Computed values

We ran transition-state theory with Eckart tunneling on r2SCAN-D4//ωB97X-D3(BJ) on the gas-phase reaction Ru(C2H5)Cp(CO)2 + SiH(OSiH3)3 → RuH(C2H5)(CO)2 + Si(OSiH3)3(cyclo[CHCHCHCHCH]) (second reactant: a molecular model of a hydride; surface modeled: silica) (remark: not checked against measurements) and found that its log10 of the rate constant in cm³ molecule⁻¹ s⁻¹ (100 °C, high-pressure limit) is -41.6, its log10 of the rate constant in cm³ molecule⁻¹ s⁻¹ (200 °C, high-pressure limit) is -36.4, its log10 of the rate constant in cm³ molecule⁻¹ s⁻¹ (300 °C, high-pressure limit) is -33.0 and its log10 of the rate constant in cm³ molecule⁻¹ s⁻¹ (400 °C, high-pressure limit) is -30.5.